DFT results

1. ordered Al0.5In0.5Sb [P-4m2, #115]: DFT (LDA) energy of mixing from AlSb and InSb in the F-43m structure 6.955 meV/atom